DFT results

aqueous reaction of water with the SiGe model cluster Si(GeH<sub>3</sub>)<sub>2</sub>F-GeH<sub>3</sub> that breaks the Si–Ge bond, extra explicit H2O: 3, medium: pure water, mechanism: associative
functional: PBE0-D3(BJ)/SMD//B3LYP-D4
remark: this method missed its lab check; ωB97M-V's barriers for Ge and SiGe are far above those from measured etch rates
Gibbs energy barrier at 25 °C (largest rise from the reactants or any minimum reached first): 83.3 kJ/mol
log10 of the Eyring rate per bond in s⁻¹ (25 °C, in pure water): -1.8